DFT results

When ordered CaCu2Sn0.5Ge1.5 (No. 115) is calculated with r²SCAN, the plasma frequency is 5.59 eV, the rms Fermi velocity is 7.85 ×10⁵ m/s, the resistivity times mean free path is 12.7 ×10⁻¹⁶ Ω m², the lowest plasma frequency is 5.11 eV, the highest plasma frequency is 5.82 eV and the resistivity times mean free path along best axis is 11.6 ×10⁻¹⁶ Ω m².